Computed values

4H-silicon carbide, N_i–N_C pair, 4H polytype, charge 0, Cs symmetry, local vibrational mode: the 3rd highest of 5 / r²SCAN / mode kinetic energy fraction on one of the two defect N atoms: 0.74 / mode KE fraction on one Si at 1.71 Å from defect N (higher of 2 values): 0.10 / fraction of the mode's kinetic energy on a Si atom 1.71 Å from the defect's N atom (smaller fraction of 2 such atoms): 0.10 / angle of the mode eigenvector to the crystallographic c axis at one of the defect's two nitrogen atoms: 90 degrees
α-quartz silica, S_O–B_Si pair, charge 0, C1 symmetry, local vibrational mode: the 3rd highest of 4, in a phonon gap / r²SCAN / mode kinetic energy fraction on O at 1.38 Å from the defect B atom (higher value of 2 such neighbors): 0.23 / fraction of the mode's kinetic energy localized on the defect's B atom: 0.18 / fraction of the mode's kinetic energy on a nearby Si atom (larger contribution of 2 such atoms): 0.18 / fractional contribution of a nearby silicon atom to the kinetic energy of the mode (lesser of 2 such contributions): 0.16 / mode kinetic energy fraction on O at 1.38 Å from the defect B atom (lower value of 2 such neighbors): 0.16